Computed values

- wurtzite AlN doped with Y (16.7% of all cation sites), with the dopants restricted to alternating c-planes, σ = 0, Al<sub>40</sub>Y<sub>8</sub>N<sub>48</sub> cell, uniform +P → layered hexagonal → −P switching: DFT (LDA) spontaneous polarization (half the charge switched along c) 122.1 μC/cm²
- magnesium oxide (MgO), niobium-on-magnesium substitution, total magnetization (μB): 2 for q = +1, 3 for q = 0: HISS (remark: such values missed their lab check) relaxation energy (charge +1, from the geometry of charge 0) 1.29 eV, Huang Rhys factor (charge +1, from the geometry of charge 0) 16, effective phonon energy (charge +1, along the +1/0 configuration coordinate) 81 meV, relaxation energy (charge 0, from the geometry of charge +1) 1.32 eV, Huang Rhys factor (charge 0, from the geometry of charge +1) 16, effective phonon energy (charge 0, along the +1/0 configuration coordinate) 79 meV
- AlH3(N(CH3)3) adsorbed on Al-terminated θ-CuAl2(001) precovered with 1.1 hfac per nm², 1.83 nm² cell, hfac: hexafluoroacetylacetonate: rev-vdW-DF2 (remark: this method missed its lab check on clean surfaces) adsorption energy (negative if bound) -1.94 eV
- bilayer of GaSe-type Ga2SeTe (Se-Ga-Ga-Te from the bottom) on ZrSe2 in AbC CbbC stacking, site order bottom to top, uppercase = anion, coherently strained layers: HSE06-D3(BJ) on r2SCAN+rVV10 geometries (remark: not checked against measurements; sensitive to the layer spacing, which this method didn't relax) energy relative to AbC AccA stacking 122.23 meV per unit cell
- hydroxyl-covered hexagonal La<sub>2</sub>O<sub>3</sub>(0001) bearing 10.0 OH groups per square nanometer, N atom (bonded to 2 C, and to La of the surface) of intact adsorbed pyridine, at a coverage of 0.83/nm²: r2SCAN on r2SCAN+rVV10 geometries (remark: one of several forms of this termination; the surface is metastable, as it has a lower form) Bader charge of N (ground state) -1.32 e
- reconstructed clean β-Si<sub>3</sub>N<sub>4</sub>(0001) surface after adsorption of 2.7 H/nm², 1.50 nm² surface cell: RPBE//r2SCAN+rVV10 shift of the vacuum level from the unmodified surface (against the potential deep in the slab) -0.64 eV
- aluminum nitride (AlN), manganese-on-aluminum substitution, charge +1, spin 3/2, about Cs symmetry, nucleus: Al with 4 N at 1.87 to 1.95 Å, 3.08 Å from the atom with the most spin: hybrid DFT (HSE06) (remark: the isotropic part lacks core polarization) principal ²⁷Al hyperfine value (smallest in size) 4.38 MHz, principal ²⁷Al hyperfine value (middle in size) 4.40 MHz, principal ²⁷Al hyperfine value (largest in size) 6.93 MHz
- α-cristobalite SiO<sub>2</sub>(101) terminated by 4.9 non-geminal single silanol groups per nm², reaction O-Ni(C5H5)* + H2O + H2O → O-Ni(OH)* + CpH + H2O (co-reactant's ligand exchange; following O-H* + NiCp2 → O-Ni(C5H5)* + CpH; the grafted Ni is bonded to one O of the surface), 1.63 nm² surface cell: RPBE//r2SCAN+rVV10 (remark: r2SCAN+rVV10 missed its lab check on barriers; a higher saddle may lie on the way; a spin crossing wasn't calculated; the path was followed in a higher electronic state) activation barrier (from the adsorbed state) 1.40 eV, transition-state energy (relative to the separated reactants) 0.78 eV, reverse barrier (from the adsorbed products) 0.85 eV, overall barrier (largest rise from any state to a later one, desorption included) 1.40 eV
- hexagonal titanium aluminum carbide (Ti<sub>2</sub>AlC) (No. 194), vacancy-mediated migration of rhodium, occupying the Al lattice site, associated with a missing Al atom: PBEsol on r2SCAN geometries (remark: the same calculation in r2SCAN missed its lab check) activation energy of diffusion at a fixed vacancy concentration 0.65 eV
- hexagonal vanadium silicide (VSi<sub>2</sub>) (No. 180), unsupported 1.05-nm-thick nanosheet with (0001) faces, made, 5-atomic-layer-thick film: DFT (r2SCAN) (remark: magnetic here, unlike the bulk, perhaps spuriously) relaxed interlayer spacing (layers 1 and 2 from the top) 2.125 Å, relaxed interlayer spacing (layers 2 and 3 from the top) 2.114 Å, relaxed interlayer spacing (layers 3 and 4 from the top) 2.114 Å
- CH<sub>3</sub>N(CH<sub>2</sub>)CH<sub>3</sub>* → CH<sub>3</sub>N(CH<sub>2</sub>)CH<sub>2</sub>* + H*, Al/Cu-terminated η2-CuAl(001), axes b < c < a: r2SCAN+rVV10//rev-vdW-DF2 (remark: not checked against measurements) reaction energy (each species adsorbed separately) 0.10 eV
- 4H-SiC, chlorine–gallium complex (Cl<sub>C</sub>–Ga<sub>Si</sub>), 4H polytype, charge +1, spin 1/2, on the hexagonal site of C and the hexagonal site of Si, about Cs symmetry, nucleus: Si with 4 C at 1.89 to 1.91 Å and 1 Si at 2.63 Å, 2.63 Å from the atom with the most spin: DD-PBE0 on HSE06 geometries net spin on the atom (in its Voronoi cell) 0.050 electrons
- baddeleyite-type HfO<sub>2</sub>, tungsten–zirconium complex (W<sub>Hf</sub>–Zr<sub>Hf</sub>), charge 0, spin 1, about C1 symmetry, nucleus: Hf with 7 O at 2.04 to 2.25 Å, 3.41 Å from the atom with the most spin: hybrid DFT (HSE06) (remark: hardly checked against measurements for such a metal; the isotropic part lacks core polarization) principal ¹⁷⁷Hf hyperfine value (smallest in size) 7.85 MHz, principal ¹⁷⁷Hf hyperfine value (middle in size) 8.36 MHz, principal ¹⁷⁷Hf hyperfine value (largest in size) 8.97 MHz
- β-Ga2O3 (C2/m), Cr on Ga's site, octahedral Ga site, charge +1, 2 unpaired electrons, no free-carrier scattering, 1e20 defects/cm³: HSE06 (partly with r2SCAN force constants) + T-matrix and Boltzmann transport (remark: the same calculation in r2SCAN missed its lab check on dopants that give free carriers; leaves out scattering by the defect's spin or reorientation; the change in the bonds probably reaches beyond the atoms calculated; the longest shear waves are probably too slow) mean phonon-defect scattering rate from the mass change alone (1 THz) 0.0050 ns⁻¹
- rutile-type GeO<sub>2</sub>(110) slab with 2.8 HBr per nm² adsorbed on its originally bare surface, 1.07 nm² surface cell: HSE06//r2SCAN+rVV10 (remark: sensitive to the slab's thickness) highest occupied level of the slab's upper half (relative to vacuum) -8.35 eV, lowest unoccupied level of the slab's upper half (relative to vacuum) -4.60 eV
- CH3 adsorbed on Al-terminated Al3Ti(110) precovered with 3.6 CH3CH(CH3)O per nm², 1.4 nm² cell: rev-vdW-DF2 shortest bond from adsorbate C to surface Al 2.03 Å, C-H bond length within the adsorbate 1.10 Å
- amorphous InGaZnO<sub>4</sub> quenched at 3 K/ps, metal atom (of those within 4 Å) whose 1s level changes most at an O vacancy (charge +2): LAK on r2SCAN geometries (remark: such values missed their lab check; a learned potential made the glass; some sites aren't minima in HSE06; most sites include a lasting rearrangement of the glass) size of the quadrupole coupling C_Q of ⁷¹Ga (mean over 11 sites where that is Ga) 39.2 MHz, size of the quadrupole coupling C_Q of ⁷¹Ga (lowest of 11 sites where that is Ga) 10.5 MHz, size of the quadrupole coupling C_Q of ⁷¹Ga (highest of 11 sites where that is Ga) 65.8 MHz, scatter (1σ) of the size of the quadrupole coupling C_Q of ⁷¹Ga (over 11 sites where that is Ga) 20.1 MHz, size of the quadrupole coupling C_Q of ⁷¹Ga (mean over the 4 sites where it's bonded to 3 O) 62.9 MHz, size of the quadrupole coupling C_Q of ⁷¹Ga (mean over the 5 sites where it's bonded to 4 O) 24.7 MHz
- adsorbate-free Ir(111), band of the Si-H stretch of SiH bonded to three Ir (one mode per cell) at the reacting site after the step SiH3* → SiH2* + H* (earlier: SiH4 dissociates at its bond to H), cell area 1.0 nm²: r2SCAN+rVV10 (remark: such values missed their lab check in r2SCAN+rVV10; one H had left the Si atom beforehand, which the equation doesn't show; the product may have lower forms) harmonic wavenumber 2222 cm-1, anharmonic wavenumber (Morse estimate) 2140 cm-1, harmonic wavenumber with D in place of H 1602 cm-1
- amorphous In-Zn mixed oxide with a molar In-to-Zn ratio of 2:1, O atom (bonded to 4 In at 2.13 to 2.41 Å) (the lower in coupling of 2 such), pristine, quenched model 7: DFT (r2SCAN) (remark: such values missed their lab check; a learned potential made the glass) quadrupole coupling C_Q of ¹⁷O 1.14 MHz, field-gradient asymmetry η 0.45
- S vacancy with 2 F atoms added near the interface between amorphous Al<sub>2</sub>O<sub>3</sub> and monolayer MoS<sub>2</sub>, 1.5 Å from interface 1, on the MoS<sub>2</sub> monolayer side: r2SCAN+rVV10 (remark: one site in one model; shallow levels aren't counted; includes a wider rearrangement of the stack; its depth differs with its charge) stable charge with the Fermi level at the VBM of monolayer MoS2 0.00 e, stable charge with the Fermi level at the CBM of monolayer MoS2 -1 e
- HfO<sub>2</sub> (polar orthorhombic, No. 29) doped with Sc and V on 3.12% and 3.12% of the cation sites respectively, 0 GPa, Hf<sub>30</sub>ScVO<sub>64</sub> quasirandom supercell, single configuration: DFT (LDA) (remark: not checked against measurements) Hill bulk modulus 181 GPa, Hill shear modulus 107 GPa
- inward diffusion of C at the Mo(111) surface, 1.9 C atoms/nm², from its most stable site up to 2.15 Å deep to that 2.15 to 4.3 Å deep: BEEF-vdW + harmonic transition-state theory on rescaled rev-vdW-DF2 geometries and vibrations (remark: the same calculation in rev-vdW-DF2 missed its lab check) log10 of the rate constant in s⁻¹ (200 °C) -4.1, log10 of the rate constant in s⁻¹ (300 °C) -1.1, log10 of the rate constant in s⁻¹ (400 °C) 1.0
- amorphous Ga-Zn mixed oxide with a molar Ga-to-Zn ratio of 5:1, Ga atom (bonded to 5 O; 3.61 Å from the defect) at interstitial H (charge -1; as H on metal; nearest metals Ga at 1.6 Å, Ga at 2.3 Å, Ga at 2.6 Å, Ga at 3.0 Å and Ga at 3.2 Å): DFT (r2SCAN) (remark: not checked against measurements; a learned potential made the glass; usually not the lowest form at this charge; without the cell's charged background, about 0.2 eV higher per unit of positive charge; with the core hole its sign may differ) initial-state Ga 1s binding-energy shift (relative to its element's mean in the defect-free film) -0.01 eV, initial-state Ga 1s binding-energy shift (relative to the same atom without the defect) -0.14 eV
- cubic indium aluminum phosphide (InAl<sub>3</sub>P<sub>4</sub>) (No. 215), chromium-on-indium substitution, alloy with ordered site occupancies: DD-RSH-CAM (remark: this method missed its lab check on levels) zero phonon line (electron capture at charge 0) 1.50 eV, relaxation energy (electron capture at charge 0) 0.26 eV, mean phonon energy (electron capture at charge 0) 41 meV, lower bound on the Huang Rhys factor (electron capture at charge 0) 6.5, classical barrier to nonradiative capture (electron capture at charge 0) 1.45 eV, emission peak if radiative (electron capture at charge 0) 1.23 eV
- iridium interstitial in amorphous Nb<sub>2</sub>O<sub>5</sub>, charge q = +3, E<sub>F</sub> − E<sub>VBM</sub> = E<sub>g</sub>/2, mean of the per-cell minimum-energy sites: DD-PBE0 on r2SCAN geometries (remark: not checked against measurements; a learned potential made the glass; the glass settled further in some cells) solution energy (against a free Ir atom) -6.66 eV
- hydroxylated (1-102) face of α-Al<sub>2</sub>O<sub>3</sub> with 4.1 singly coordinated and 4.1 multiply coordinated OH groups per nm², gain peak (mostly the bend of OH bonded to three Al) in the infrared difference spectrum (after less before, reacting groups only, field normal to the surface, 20 cm-1 line width) of the step O-H* + SiMe3(NMe2) → O-SiMe3* + HNMe2, cell area 1.2 nm²: r2SCAN+rVV10 (remark: such values missed their lab check in r2SCAN+rVV10; the product may have lower forms) harmonic wavenumber 1076 cm-1
- the aqueous conversion of [VO(C6H5O7)(OH)(H2O)]⁻ (octahedral, singlet, ligand bound by 1 alcohol O and 2 carboxyl O, protonated at carboxyl O) to [VO2(C6H6O7)(H2O)]⁻ (square pyramidal, singlet, ligand bound by 1 alcohol O and 1 carboxyl O, protonated at carboxyl O ×2), balanced by liquid water; ligand, in any protonation state: citrate: ωB97M-V/SMD//B3LYP-D4 with 12 explicit outer waters and a learned potential's vibrations (remark: not checked against measurements; unsure by about 10 kJ/mol) standard Gibbs energy change at 25 °C 3.0 kJ/mol
- *SiF<sub>2</sub> → *SiF + *F on the Co/Si-terminated CoSi<sub>2</sub>(110) facet: harmonic transition-state theory on RPBE//rev-vdW-DF2 log10 of the forward rate constant in s⁻¹ (200 °C) 4.7, log10 of the forward rate constant in s⁻¹ (300 °C) 6.0, log10 of the forward rate constant in s⁻¹ (400 °C) 7.0, log10 of the backward rate constant in s⁻¹ (300 °C, per site at unit coverages) 4.4, log10 of the reaction probability per collision from the gas (300 °C) 0.0
- RhAl (Pm-3m), in tension along [111], other stresses relaxed: DFT (r2SCAN) (remark: past the first instability in r2SCAN) true tensile stress (at 17.5% tensile strain) 22.7 GPa, true tensile stress (at 20% tensile strain) 23.1 GPa, true tensile stress (at 22.5% tensile strain) 23.3 GPa, true tensile stress (at 25% tensile strain) 23.2 GPa, true tensile stress (at 27.5% tensile strain) 23.0 GPa, true tensile stress (at 30% tensile strain) 22.6 GPa
- a shorted capacitor of tetragonal (P4mm) PbTiO3 (001) between Ir(001) electrodes, 16 cation planes thick, ending in TiO2 below and PbO above, fcc Ir strained to fit the film, abrupt single-domain model, polarized toward the top interface: PBEsol on r2SCAN+rVV10 geometries (remark: not checked against measurements) out-of-plane electric field in the film (negative if it opposes the polarization) 0.9 MV/cm
- N on O's site near the interface of amorphous Al2O3 on amorphous In3GaZn2O8, 6.9 Å into the amorphous In3GaZn2O8 from interface 1, at a site bonded to 1 Ga + 1 In + 2 Zn: hybrid DFT (HSE06) (remark: one site in one model; its depth differs with its charge; this method missed its lab check) isotropic N-14 hyperfine coupling of the atom with the most spin (charge state +4) 45.9 MHz
- cubic indium arsenide (InAs) (No. 216), uniaxial strain ε<sub>zz</sub>, z ⊥ (111), ε<sub>xx</sub> = ε<sub>yy</sub> = ε<sub>xy</sub> = 0: DFT (r2SCAN) distance between the In-As neighbours that the load stretches most (at 15% tensile strain) 3.017 Å, distance between the In-As neighbours that the load stretches most (at 18% tensile strain) 3.149 Å